First-principles data

amorphous InGaZnO4 (cooled at 3 K/ps), Ga atom (bonded to 4 O; 2.62 Å from the defect) at an O vacancy holding one H (charge -1; as H on metal; the missing O was bonded to 2 In and 1 Ga; nearest metals Ga at 1.7 Å, In at 1.8 Å, In at 2.2 Å, Ga at 3.3 Å and Zn at 3.5 Å) by LAK on r2SCAN geometries (remark: such values missed their lab check; a learned potential made the glass; it may ionize in a larger cell; metals trap two of the electrons, and in HSE06 such forms are almost never as stable as charge +1) -> C_Q(⁷¹Ga) -18.2 MHz